Simulation summary

S at the symmetric Σ5 (210)[001] tilt GB in W (bcc), segregant areal density 1.11 nm^-2; r2SCAN (remark: this method missed its lab check); segregation energy from its most stable site in bulk W (negative if bound) (most stable site) -3.61 eV